Computed values

## Nb2Co3Ga [P63/mmc]
DFT (r2SCAN) results
cell volume per atom: 13.7 Å³/atom

## SrZn7Al5 [Imm2, #44]
DFT (r2SCAN) results
ε_2^inter(3 eV): 14
ε_2^inter(5 eV): 2.8

## KIrBeH6 [P312, #149], Ir-193 Moessbauer spectrometry
DFT (r2SCAN) results
δ(Ir) relative to metallic Ir: 0.35 mm/s

## LaRuZn2 [Pnma]
DFT (r2SCAN) results
cell volume per atom: 19.6 Å³/atom

## PbCdOCl2 [P2_1/c, #14]
DFT (r2SCAN) results
magnitude of e²qQ/h at the O site: 0.620 MHz
highest zero-field quadrupole resonance frequency of the O nuclei: 0.176 MHz

## Ca4AuSnN2 [Amm2, #38]
DFT (r2SCAN) results
elastic stiffness C11: 134 GPa
elastic stiffness C12: 20.7 GPa
elastic stiffness C13: 36.6 GPa
elastic stiffness C22: 114 GPa
elastic stiffness C23: 30.1 GPa
elastic stiffness C33: 83.7 GPa

## Sr2ZnSe3 [Pnma, #62]
hybrid DFT (HSE06) results
calculated energy band gap: 2.89 eV

## Ba5Ga6O14 [Cmc2_1, #36]
r2SCAN shifted to the HSE06 gap results
optical absorption edge at 1 μm⁻¹ (direct transitions only): 4.76 eV
calculated excess of the optical onset over the energy gap: 0.19 eV
optical absorption edge at 10 μm⁻¹ (direct transitions only): 5.72 eV
direct-transition absorption coefficient α(589 nm): 0.00 per μm
ideal solar cell efficiency for a 0.5 μm thick absorber with direct absorption only: 0.0 %

## Hf3N2 [R3m, #160]
DFT (r2SCAN) results
remark: metallic, and in good metals electrons carry most of the heat
electronic part of the thermal conductivity at room temperature derived from the electrical resistivity via the W–F law: 9.1 W/m-K
bulk modulus divided by modulus of rigidity: 2.07
compressional wave velocity: 5.09 km/s
transverse sound velocity: 2.76 km/s
average sound velocity: 3.08 km/s
Debye temperature θ_D: 381 K
minimum phonon thermal conductivity: 1.0 W/m-K

## K6ZnBi5 [Pmmn, #59]
r2SCAN+rVV10 results
Bi 6p orbital occupancy per atom: 4.0
band center ε_6p − E_F of occupied Bi states: -1.55 eV

## Sr2CrNpO6 [P-1, #2]
r2SCAN+U results
Cr-site μ_spin magnitude (incl. SOC): 2.42 Bohr magnetons
Np-site μ_spin magnitude (incl. SOC): 1.68 Bohr magnetons

## C14H12N2O8 [P-1, #2]
r2SCAN+rVV10 results
electron band mass: 9.00 mₑ